Calculated properties

Formula, Symmetry, System, Method, Remark, Result, measured
SrMnTeO6(11-20) surface, P312, film thickness 5.1 Å, r²SCAN, -, maximum local spin moment 2.332 μ_B, -
Ba2TiSe4, -, "(100) film, about 7 Å thick (on the ordered crystal's own axes), with Te for the outermost Se", PBEsol, doubtful: the smearing may have much effect on the result, maximum local spin moment 0.153 μ_B, -
HfVSi2O7, C2, -, r2SCAN+D3(BJ)-ATM, -, maximum local spin moment 2.398 μ_B, -
Cs2TlMnCl6, -, "(110) film, about 8 Å thick (on the ordered crystal's own axes), with F for the outermost Cl", HSE06, -, maximum local spin moment 3.409 μ_B, -
TbTlSe2(11-20) surface, R-3m, film thickness 6.2 Å, PBEsol, -, maximum local spin moment 5.898 μ_B, -
Ba2VO4(001) surface, I4/mmm, film thickness 6.6 Å, sX-LDA, -, maximum local spin moment 1.117 μ_B, -
CrOCl, Pmmn, "two-dimensional crystal, layer count 2", HSE06, -, maximum local spin moment 2.939 μ_B, -
Pb2RuBiO6(001) surface, P21/c, film thickness 4.2 Å, r²SCAN, not the ground state, maximum local spin moment 0.170 μ_B, -
V2S3(11-20) surface, R-3c, film thickness 8.4 Å, HISS, -, maximum local spin moment 1.916 μ_B, -
Cs4CdFeF8, Cmmm, -, HSE06, -, maximum local spin moment 3.577 μ_B; alloy formation enthalpy from the I4/mmm parent compounds Cs2CdF4 and Cs2FeF4 -1.602 meV atom⁻¹, -
Ba2UMnS2O4, I4/mmm, -, r2SCANh, -, maximum local spin moment 4.475 μ_B, -
ordered VSnS1.5Se2.5, Cm, -, HSE06+D3(BJ), -, maximum local spin moment 1.375 μ_B, -
Li2ReBr6, P-31m, -, PBEsol, not the ground state, maximum local spin moment 2.531 μ_B, -
Rb2NaMnF6, I4/mmm, -, PBEsol, -, maximum local spin moment 3.328 μ_B, -
Y6IrO12, R-3, -, r2SCAN+rVV10, -, maximum local spin moment 1.405 μ_B, -
La2CrFeB8, Amm2, -, HSE06, -, maximum local spin moment 2.465 μ_B, -
Mn3GaN, R-3m, -, HSE06, -, maximum local spin moment 2.973 μ_B, "Mn3GaN (cubic, Pm-3m): ordered moment 2.34 μB (for Mn, 4.2 K)"
NaFeO2, Pc, -, PBEsol, -, maximum local spin moment 3.277 μ_B, "NaFeO2 (β, Pna21): ordered moment 4.2 μB (for Fe, 290 K)"
Ca2CuFeO3S, -, "(100)-cut slab, ~8 Å thick, outermost Fe replaced by Al", HSE06, -, maximum local spin moment 4.003 μ_B, -
MgCr2Te4, I41/amd, -, r²SCAN, -, maximum local spin moment 3.262 μ_B, -
BaIrPtO6, P312, -, HSE06, -, maximum local spin moment 1.272 μ_B, -
Ba2Bi2NiTe2O12, R-3, -, PBEsol, -, maximum local spin moment 1.526 μ_B, -
scheelite-type YVO4, -, "neutral vanadium on the Y site, simulation box of 24 atoms", r²SCAN, "doubtful: differences from other cells or methods may come from unequal k-meshes, smearings or other settings", maximum local spin moment 1.601 μ_B, -
1T-VSe2, -, -, HSE06+D3(BJ), -, maximum local spin moment 1.379 μ_B, -